Computed values

Within TASK on r2SCAN geometries, Zn-doped InAs (F-43m, 2.8×10²⁰ cm⁻³, 1.56% of In sites substituted) (periodic array of neutral dopants, at the undoped r2SCAN+rVV10 lattice, no spin-orbit coupling) (remark: not checked against measurements) is found to have a theoretical undoped band-gap energy E_g0 of 0.674 eV.
gaseous MnMe(CO)4 (name: tetracarbonyl(methyl)manganese) was studied in ωB97M-V//ωB97X-D3(BJ), where its Mn 3d contribution to the hole orbital after ionisation without geometry relaxation equals 74 %, its O 2p contribution to the hole orbital after ionisation without geometry relaxation equals 12 %, its C 2p contribution to the hole orbital after ionisation without geometry relaxation equals 11 % and its rms radius of the hole orbital for vertical ionization equals 1.4 angstrom.